{"compound": "Co3Pt2Cu3", "space_group": "P-4m2", "method": "EAM (force field)", "second-order elastic constant C44 [GPa]": 85.57, "VRH Poisson's ratio": 0.365}